Simulation summary

- TaSn3S4Se4 (#10), I replacing Se (next to 3 Sn), 1 out of 8: HSE06+D3(BJ) density of states within about 0.4 eV of the Fermi energy 0.203 states/eV per atom
- LaAuZn2Si (lanthanum gold zinc silicide) (#5), Sb replacing Si, 1 out of 5: DFT-PBEsol density of states within about 0.4 eV of the Fermi energy 0.349 states/eV per atom
- ordered CaIn0.5Ga0.5N (#99), Cd replacing Ga, 1 out of 4: vdW-DF-C09 (remark: doubtful) density of states within about 0.4 eV of the Fermi energy 0.180 states/eV per atom
- HfScNbB6 (hafnium scandium niobium boride) (#187): OFR2 density of states within about 0.4 eV of the Fermi energy 0.116 states/eV per atom, excess enthalpy over a mechanical mixture of P6/mmm Sc2NbB6 and P6/mmm Hf2NbB6 -30.79 meV atom⁻¹
- C11b Ti2Pd, vanadium replacing Ti, 1 out of 18: DFT-HSE06 density of states within about 0.4 eV of the Fermi energy 0.509 states/eV per atom
- Y-124 (Y124), Co replacing Cu (site 1 of 2), Co doping level: 12.5%: rev-vdW-DF2 density of states within about 0.4 eV of the Fermi energy 0.319 states/eV per atom, spin polarization P close to the Fermi level -28.79 %, net spin magnetic moment per cell 2.541 μ_B, maximum local spin moment 1.714 μ_B
- In3Sn (P4/mmm): DFT-PBEsol density of states within about 0.4 eV of the Fermi energy 0.490 states/eV per atom
- Mn6InGa3Al2 (Cm): DFT-r2SCAN density of states within about 0.4 eV of the Fermi energy 0.586 states/eV per atom, spin polarization P close to the Fermi level -29.87 %, maximum local spin moment 3.403 μ_B, excess enthalpy over a mechanical mixture of Cmmm Mn3Ga2Al and Cmmm Mn3In2Al 29.58 meV atom⁻¹
- HfNb2TiO8 (Pm): DFT-PBEsol density of states within about 0.4 eV of the Fermi energy 0.238 states/eV per atom
- ordered Ti2Mo0.5W0.5SeTe5 (#8): rVV10 density of states within about 0.4 eV of the Fermi energy 0.808 states/eV per atom, excess enthalpy over a mechanical mixture of Cm Ti2MoSeTe5 and Cm Ti2WSeTe5 -0.193 meV atom⁻¹
- Nb2W2S3Se5 (Pm), P substituting for Se (site 1 of 5), 1 in 10: r²SCAN+D3(BJ) density of states within about 0.4 eV of the Fermi energy 0.419 states/eV per atom
- CsKHf2Te4 (Pm): DFT-HSE06 density of states within about 0.4 eV of the Fermi energy 0.400 states/eV per atom, excess enthalpy over a mechanical mixture of R3m KHfTe2 and R3m CsHfTe2 9.998 meV atom⁻¹
- La6YS8 (I4/mmm), neutral Y interstitial, 30-atom cell: r²SCAN+SOC density of states within about 0.4 eV of the Fermi energy 0.492 states/eV per atom
- intermetallic Pt13Ag3 (#187), Au replacing Pt (next to 2 Ag and 10 Pt), 1 out of 26: DFT-PBEsol density of states within about 0.4 eV of the Fermi energy 1.069 states/eV per atom
- intermetallic Ba2Sr8Mg (#12): r²SCAN+SOC density of states within about 0.4 eV of the Fermi energy 1.353 states/eV per atom
- W2B (ditungsten boride) (#140), Ge replacing W, 1 out of 16: DFT-PBEsol density of states within about 0.4 eV of the Fermi energy 0.499 states/eV per atom